Calculated properties

* HfSnS$_4$ (Imma): DFT (PBE) electron effective mass 0.18 mₑ
* PbCdI4 (lead cadmium iodide) (#10): LDA (VWN) electron effective mass 0.49 mₑ
* MoSeTe (R3m): r2SCAN+D3(BJ) electron effective mass 0.59 mₑ
* Mg$_2$BiSb$_3$O$_{12}$ (Cmm2): DFT (PBEsol) electron effective mass 0.24 mₑ
* Hf$_2$TiS$_6$ (C2/m), freestanding sheet, 2-layer-thick film: PBE+D3(BJ) (remark: doubtful) electron effective mass 0.52 mₑ
* ordered Cd$_{0.25}$Hg$_{0.25}$Zn$_{0.5}$S (Cm): PBE+D3 electron effective mass 0.12 mₑ
* 3R-WS$_2$: rev-vdW-DF2 (remark: doubtful) electron effective mass 0.56 mₑ
* ordered Mg$_{0.5}$Cd$_{0.5}$B$_2$H$_8$ (Cmm2): DFT (PBEsol) electron effective mass 0.55 mₑ
* GaAl2PAs2 (I-4m2): PBE+D3(BJ) (remark: doubtful) electron effective mass 0.22 mₑ
* ordered Al$_{0.2}$In$_{0.4}$Ga$_{0.4}$P$_{0.6}$As$_{0.4}$ (Cm): DFT (PBE) electron effective mass 0.06 mₑ
* LaLuO$_3$ (P2$_1$/m): DFT (PBE) electron effective mass 1.48 mₑ
* FeTeS (Pmn2$_1$): optB86b-vdW (remark: doubtful) electron effective mass 1.38 mₑ